Computed values

monoclinic HfO2(001) on amorphous SiO2, Hf atom (bonded to 6 O at 2.00 to 2.14 Å; 2.3 Å from the defect's centre; 4.2 Å into the monoclinic HfO2 from the interface) at an O vacancy (charge +2; 2.5 Å into the monoclinic HfO2 from the interface) in a stack
functional: r2SCAN ΔSCF on HSE06 geometries
remark: atoms' shifts narrowly missed their lab check; one small model of the interface; the frozen core made Hf's shifts 21% too large in test molecules
ΔBE of Hf 4f (reference: mean line inside monoclinic HfO2, defect absent): 0.27 eV